{"compound": "bare Mo(110) surface", "system": "ordered monolayer of the carboxylic acid C3H6O2 (R-COOH → RCOO* + ½ H2, R = ethyl), Γ = 3.58 molecules nm⁻², 1/cell", "method": "optB88-vdW on rev-vdW-DF2 geometries", "remark": "this kind of calculation missed its lab check; such changes were mostly too negative; noisy by about 0.05 eV; a carboxylate has bent over, and binds through its carbon too", "work function change upon coating [eV]": -0.90}
{"compound": "bare Cu(111) surface", "system": "ordered monolayer of the carboxylic acid C13H23F3O2 (R-COOH → RCOO* + ½ H2, R = 12,12,12-trifluorododecyl), Γ = 4.55 molecules nm⁻², 1/cell", "method": "r²SCAN+rVV10 on rev-vdW-DF2 geometries", "remark": "this kind of calculation missed its lab check; such changes were mostly too negative", "work function change upon coating [eV]": 0.25}
{"compound": "bare Ru(0001) surface", "system": "ordered monolayer of the thiol C12H26S (R-SH → RS* + ½ H2, R = dodecyl), Γ = 5.29 molecules nm⁻², 1/cell", "method": "optB88-vdW on rev-vdW-DF2 geometries", "remark": "this kind of calculation missed its lab check; such changes were mostly too negative; noisy by about 0.05 eV", "work function change upon coating [eV]": -2.41}
{"compound": "bare (111) surface of Cu2O", "system": "ordered monolayer of the phosphonic acid C11H26NO3P (R-PO(OH)2 → RPO3H* + H*, R = 11-aminoundecyl, H* on a surface anion), Γ = 3.23 molecules nm⁻², 1/cell", "method": "BEEF-vdW on rev-vdW-DF2 geometries", "remark": "this kind of calculation missed its lab check; such changes were mostly too negative; a non-stoichiometric surface may be more stable; includes a rearrangement of the surface", "coating-induced vacuum level shift without band bending [eV]": -1.50}
{"compound": "bare Ni(111)", "system": "ordered monolayer of the thiol C4H10S (R-SH → RS* + ½ H2, R = butyl), 5.5 molecules per nm², 2 per cell", "method": "rev-vdW-DF2", "remark": "this kind of calculation missed its lab check; such changes were mostly too negative", "work function change upon coating [eV]": -1.79}
{"compound": "pristine anatase TiO2(101)", "system": "ordered monolayer of the carboxylic acid C11H5F17O2 (R-COOH → RCOO* + H*, R = 1H,1H,2H,2H-perfluorodecyl, H* on a surface anion), Γ = 2.07 molecules nm⁻², 2/cell", "method": "r²SCAN+rVV10 on rev-vdW-DF2 geometries", "remark": "this kind of calculation missed its lab check; such changes were mostly too negative", "coating-induced vacuum level shift without band bending [eV]": -0.45}
{"compound": "bare W(110) surface", "system": "ordered monolayer of the thiol C10H5F17S (R-SH → RS* + ½ H2, R = 1H,1H,2H,2H-perfluorodecyl), Γ = 2.36 molecules nm⁻², 1/cell", "method": "BEEF-vdW on rev-vdW-DF2 geometries", "remark": "this kind of calculation missed its lab check; such changes were mostly too negative", "work function change upon coating [eV]": -0.16}
{"compound": "clean monoclinic WO3(001)", "system": "ordered monolayer of the thiol C11H24S (R-SH → RS* + H*, R = undecyl, H* on a surface anion), Γ = 3.69 molecules nm⁻², 2/cell", "method": "r²SCAN+rVV10 on rev-vdW-DF2 geometries", "remark": "this kind of calculation missed its lab check; such changes were mostly too negative; protons moved, so the layer isn't quite the equation's product", "coating-induced vacuum level shift without band bending [eV]": -1.92}
{"compound": "bare Rh(111)", "system": "ordered monolayer of the thiol C4H10S (R-SH → RS* + ½ H2, R = butyl), 4.02 molecules per nm², 1 per cell", "method": "rev-vdW-DF2", "remark": "this kind of calculation missed its lab check; such changes were mostly too negative", "work function change upon coating [eV]": -1.62}
{"compound": "α-Al2O3 (surface orientation (0001), no adsorbates)", "system": "ordered monolayer of the sulfonic acid C8H18O3S (R-SO3H → RSO3* + H*, R = octyl, H* on a surface anion), Γ = 2.56 molecules nm⁻², 1/cell", "method": "r²SCAN+rVV10 on rev-vdW-DF2 geometries", "remark": "this kind of calculation missed its lab check; such changes were mostly too negative", "coating-induced vacuum level shift without band bending [eV]": -0.28}
{"compound": "Si(111):H (1 H per topmost Si)", "system": "ordered monolayer of the alkene C12H7F17 (Si-H* + R-CH=CH2 → Si-CH2CH2R*, R = 1H,1H,2H,2H-perfluorodecyl), Γ = 2.61 molecules nm⁻², 1/cell", "method": "rev-vdW-DF2", "remark": "this kind of calculation missed its lab check; such changes were mostly too negative", "coating-induced vacuum level shift without band bending [eV]": 0.52}
{"compound": "bare monoclinic HfO2(-111)", "system": "ordered monolayer of the thiol C11H22S (R-SH → RS* + H*, R = undec-10-enyl, H* on a surface anion), 4.58 molecules per nm², 2 per cell", "method": "BEEF-vdW on rev-vdW-DF2 geometries", "remark": "this kind of calculation missed its lab check; such changes were mostly too negative; protons moved, so the layer isn't quite the equation's product", "coating-induced vacuum level shift without band bending [eV]": -0.41}
{"compound": "α-quartz SiO2(0001) slab with a geminal hydroxyl coverage of 9.7 OH/nm²", "system": "ordered monolayer of the aminosilane C16H34F3NSi (O-H* + R-SiMe2(NMe2) → O-SiMe2R* + HNMe2, R = 12,12,12-trifluorododecyl), Γ = 1.95 molecules nm⁻², 2/cell", "method": "optB88-vdW on rev-vdW-DF2 geometries", "remark": "this kind of calculation missed its lab check; such changes were mostly too negative", "coating-induced vacuum level shift without band bending [eV]": -0.11}
{"compound": "bare TiN(100)", "system": "ordered monolayer of the phosphonic acid C10H6F17O3P (R-PO(OH)2 → RPO3* + H2, R = 1H,1H,2H,2H-perfluorodecyl), 2.8 molecules per nm², 1 per cell", "method": "r²SCAN+rVV10 on rev-vdW-DF2 geometries", "remark": "this kind of calculation missed its lab check; such changes were mostly too negative", "work function change upon coating [eV]": 2.55}
{"compound": "bare Co(0001) surface", "system": "ordered monolayer of the phosphonic acid C11H25O3P (R-PO(OH)2 → RPO3H* + ½ H2, R = undecyl), Γ = 3.17 molecules nm⁻², 1/cell", "method": "r²SCAN+rVV10 on rev-vdW-DF2 geometries", "remark": "this kind of calculation missed its lab check; such changes were mostly too negative", "work function change upon coating [eV]": -1.10}
{"compound": "clean monoclinic ZrO2(-111)", "system": "ordered monolayer of the thiol C2H6S (R-SH → RS* + H*, R = ethyl, H* on a surface anion), Γ = 4.51 molecules nm⁻², 2/cell", "method": "optB88-vdW on rev-vdW-DF2 geometries", "remark": "this kind of calculation missed its lab check; such changes were mostly too negative; protons moved, so the layer isn't quite the equation's product", "coating-induced vacuum level shift without band bending [eV]": -1.43}